With LAK on r2SCAN geometries, we obtain for an O atom (bonded to 2 In, 1 Ga and 1 Zn; 3.20 Å from the defect) at an O vacancy (charge 0; the missing O was bonded to 2 In and 1 Zn; nearest metals In at 1.7 Å, In at 2.0 Å, Zn at 2.6 Å, Ga at 3.4 Å and Ga at 3.7 Å) in amorphous form of InGaZnO4 (remark: such values missed their lab check; a learned potential made the glass) an electric quadrupole coupling constant C_Q of the O-17 nucleus of -1.77 MHz.